Computed values

Na₄ThS₄ (C2/m) by r2SCAN+rVV10 -> heat of formation -1.65 eV atom⁻¹